Calculated properties

Formula & Space group & System & Method & Result \\
\hline
cubic ordered MgS₀.₂₅Se₀.₇₅ & Pm3̄m & [110] axis strained uniaxially by +0.8% & BLYP & E_strain 0.451 meV/atom; uniaxial stress (tension positive) 0.828 GPa \\
trigonal ordered Ge₀.₂₅Si₀.₇₅ & P3m1 & (0001) in-plane biaxial strain of -2.4% & GFN1-xTB (tight binding) & E_strain 15.26 meV/atom; mean in-plane stress (negative in compression) -4.648 GPa \\
BaSiF6 & R-3m & +2% uniaxial strain along [0001] & r2SCAN+SOC & E_strain 1.842 meV/atom; uniaxial stress (tension positive) 2.172 GPa \\
Li2O & Fm-3m & +0.8% biaxial strain in the (110) plane & AM05 & E_strain 0.509 meV/atom; mean in-plane stress (negative in compression) 1.457 GPa \\